Computed values

bare (0001) surface of α-Al2O3, ordered monolayer of the carboxylic acid C9H18O2 (R-COOH → RCOO* + H*, R = octyl, H* on a surface anion) by r²SCAN+rVV10 on rev-vdW-DF2 geometries (remark: not checked against measurements; a small difference, which magnifies errors) => reaction energy ΔEr per molecule inserted into the monolayer (from 2.56 to 3.41 molecules/nm², negative if downhill) -3.4 eV, reaction energy ΔEr per molecule inserted into the monolayer (from 3.41 to 5.11 molecules/nm², negative if downhill) -2.7 eV
unmodified HfO2(-111) in the monoclinic phase, ordered monolayer of the phosphonic acid C11H25O3P (R-PO(OH)2 → RPO3H* + H*, R = undecyl, H* on a surface anion) by rev-vdW-DF2 (remark: not checked against measurements; a small difference, which magnifies errors; at one density or more, a proton has passed between the heads, so the equation gives their average form; at one density or more, protons moved, so the layer isn't quite the equation's product) => reaction energy ΔEr per molecule inserted into the monolayer (from 2.29 to 4.58 molecules/nm², negative if downhill) -2.5 eV